{"formula": "orthorhombic GeSe2 (1 0 0)", "sg": "Fdd2", "case": "12.7 Å thick", "xc": "HSE06@PBE", "valence band maximum below the vacuum level [eV]": 5.91}
{"formula": "LiAlF4", "case": "(110) film, approximately 9 Å thick, with H on the outermost F sites", "xc": "HSE06@PBE", "E_vac − E_CBM [eV]": 1.52}
{"formula": "orthorhombic Ge2Si", "sg": "Imma", "case": "neutral Li interstitial, 30-atom supercell, Ge-rich conditions", "xc": "PET-OMat-S (machine-learned potential)", "formation energy E_f [eV]": -0.06}
{"formula": "NaGaSe2", "sg": "I4/mcm", "case": "(101) surface, 9.9 Å film", "xc": "MS2", "E_vac − E_CBM [eV]": 3.26}
{"formula": "orthorhombic InS", "sg": "Pnnm", "case": "(001) surface, 7.9 Å film", "xc": "HSE06@PBE", "E_vac − E_CBM [eV]": 3.99}
{"formula": "monoclinic InGa3Al2As6", "sg": "Cm", "xc": "WC", "formation energy [eV/atom]": -0.34}
{"formula": "tetragonal ScInN2 (1 1 0)", "sg": "P4/mmm", "case": "4.6 Å thick", "xc": "DFT (PBE)", "remark": "doubtful: it includes the strain energy of another functional's geometry", "specific surface energy [J/m^2]": 0.80}
{"formula": "rhombohedral InGaSbAs (11-20)", "sg": "R3m", "case": "10.8 Å thick", "xc": "vdW-DF2", "valence band maximum below the vacuum level [eV]": 4.76}
{"formula": "hexagonal TaNbC2", "sg": "P-6m2", "xc": "RPBE", "density of states N(E) averaged over approximately EF ± 0.2 eV [states/eV per atom]": 0.813, "mean magnitude of the group velocity on the Fermi surface [10⁵ m/s]": 3.553}
{"formula": "rhombohedral NaLiNb2O6", "sg": "R3", "case": "F on the O site (4-fold site), on 1 of 24 sublattice sites", "xc": "DFT (PBEsol)", "substitution energy E_sub [eV]": -0.04}
{"formula": "tetragonal GaNbO4 (1 0 0)", "sg": "I-4m2", "case": "3.8 Å thick", "xc": "DFT (PBEsol)", "specific surface energy [J/m^2]": 0.56}
{"formula": "Mo7CrN8", "sg": "Cm", "case": "O substituting for N (site 5 of 6), 1 in 16", "xc": "DFT (PBE)", "unit cell dimension a [Å]": 9.936, "b [Å]": 5.708, "cell length c [Å]": 5.622, "mean dopant-site bond length (CN = 6) [Å]": 2.273, "atomic volume change ΔΩ/Ω0 [%]": 0.500}